DFT results

Compound; Symmetry; Case; Theory; Remark; Result; lab value
Ca3Pd4Si4; Immm; -; DFT-r2SCAN; -; bulk modulus 95 GPa; -
Li2PoBr6; P-31m, trigonal; -; r2SCAN+rVV10; -; net moment 0.00 μB/atom; -
Nb14Li9S28; P-1, triclinic; -; DFT-r2SCAN; -; net moment 0.00 μB/atom; -
CaSiO3; P2_1/c, monoclinic; -; r2SCAN+rVV10; -; energy of formation -3.30 eV/atom; CaSiO3 (β (wollastonite), P-1): formation enthalpy = -378.6 kcal/mol (298 K)
Au2PdTi; Pmmn, orthorhombic; (001) face; DFT-r2SCAN; on (001); barrier to splitting gaseous H2O in r2SCAN 0.00 eV; -
Ge5TeSe4; C2/m; -; r2SCAN+rVV10; -; volume 22.8 Å³/atom; -
NbZr4Te4; I4/m, tetragonal; -; r2SCAN+rVV10; -; volume 24.5 Å³/atom; -
Zr6O11; Pmm2, orthorhombic; -; DD-r2SCANH with spin-orbit coupling; -; calculated band gap 1.47 eV; -